| Crystal | Space group | Case | Theory | Remark | Result |
|---|---|---|---|---|---|
| In6ReO12 | R-3 | - | r2SCAN+rVV10 | - | largest single-site spin moment (m_max) 0.523 μ_B |
| BaCaAs₂ | P-6m2, hexagonal | - | DFT-r2SCAN | - | computed widest gap in the density of states around EF 0.201 eV; computed energy gap between occupied and unoccupied states 0.201 eV |
| spinel nickel germanate | - | Sn_Ni center, 25% Sn | mBJ | doubtful: the moment doesn't fit the electron count, so bands are partly filled on this k-mesh | total spin magnetic moment of the cell 5.058 μ_B; largest single-site spin moment (m_max) 1.694 μ_B |
| TaMo₂N₃ | P-31m, trigonal | (10-10) face, 4.3 Å film | DFT-HSE06 | - | work function 3.9 eV |
| Na₂LiWO₃F₃ | R3, rhombohedral | - | PET-MAD-S 1.6 (machine-learned potential) | - | mean atomic volume 12 Å^3/atom |
| Cs₂NbBr₂I₄ | I4/mmm, tetragonal | Fe_Nb center, 1 in 4 | DFT-HSE06 | doubtful: it includes the strain energy of another functional's geometry | substitution energy E_sub -0.5 eV |
| MgPtIn4 | I4/mcm | Ni substituting for Pt, 1 in 4 | WC | - | density of states within about 0.4 eV of the Fermi energy 0.389 states/eV per atom |
| HfZr₂Ti₂N₅ | Immm, orthorhombic | - | DFT-r2SCAN | - | a 3.145 angstrom; unit-cell parameter b 4.460 angstrom; c 15.73 angstrom; density ρ 7.926 g/cm^3; average nearest-neighbor distance 2.198 angstrom; shortest interatomic distance 2.177 angstrom |
| Ca3Mg2Ag | C2/m | - | HSE12 | - | density of states within about 0.4 eV of the Fermi energy 0.607 states/eV per atom |
| CaRuCoAs₂ | I-4m2, tetragonal | (100) face, 4.0 Å film | DFT-HSE06 | doubtful | work function 4.2 eV |
| Y3AuZn2 | P-3m1 | (11-20) surface, 12.5 Å film | HSE12 | - | work function 3.6 eV |
| MnFeAlB₂ | C2/m, monoclinic | - | optB88-vdW | - | density of states within about 0.4 eV of the Fermi energy 0.513 states/eV per atom; spin polarisation near the Fermi level 27.42 %; largest single-site spin moment (m_max) 1.024 μ_B |
| Fe₄Ni₃ | P-1, triclinic | V_Ni⁰ center (site 2 of 3), 28-atom cell, Fe-rich | DFT-HSE06 | doubtful: it includes the strain energy of another functional's geometry | defect formation enthalpy ΔHf 1.4 eV |
| V₃WIr₄ | Imm2, orthorhombic | - | DFT-r2SCAN | - | formation energy from the elements -0.5 eV/atom |
| zinc germanate | I4₁/amd, tetragonal | Bi_Ge center, 1 in 4 | DFT (LDA) | - | computed energy gap between occupied and unoccupied states 0.000 eV |
| Zr₂TiNbN₄ | P-6m2, hexagonal | Zr_Nb⁰ center, 72-atom cell, from the pure elements | DFT-PBEsol | - | defect formation enthalpy ΔHf -1.1 eV |
| Rh₂Pd | I4/mmm, tetragonal | Ru_Rh center, 1 in 18 | DFT-PBEsol | - | density of states within about 0.4 eV of the Fermi energy 1.544 states/eV per atom |
| Ca₅Ga | P4/mmm, tetragonal | - | DFT-r2SCAN | - | a 3.787 angstrom; c 15.26 angstrom; density ρ 2.050 g/cm^3; average nearest-neighbor distance 3.490 angstrom; shortest interatomic distance 3.193 angstrom |
| Mg2HgZnSeS3 | Cm | - | HSEsol | - | formation energy referenced to the I-42m phases of Mg₂HgZnSe₄ and Mg₂HgZnS₄ 3.697 meV per atom |
| MgZnSn₂As₄ | I-4, tetragonal | Ga_Sn center (site 1 of 2), 1 in 10 | SevenNet-0 (machine-learned potential) | - | substitution energy E_sub -0.2 eV |
| V₃MoMn₄ | Pmmm, orthorhombic | - | DFT-PBEsol | - | mean atomic volume 12 Å^3/atom |
| CeNiGa | P-62m, hexagonal | V_Ga⁰ center, 27-atom cell | r2SCAN+SOC | doubtful | density of states within about 0.4 eV of the Fermi energy 1.874 states/eV per atom |
| Au₅Al | P-62m, hexagonal | (10-10) face, 17.2 Å film | DFT-r2SCAN | - | computed Eg 0.0 eV |
| TiTaW2 | Imm2 | - | PET-OMat-S (machine-learned potential) | - | shear modulus (VRH average) 61.98 GPa; polycrystalline Young's modulus (Hill) 169.0 GPa; ν (Hill average) 0.363; vL (polycrystal) 4.411 km/s; polycrystalline transverse sound velocity 2.045 km/s; ΘD (elastic) 268.2 K |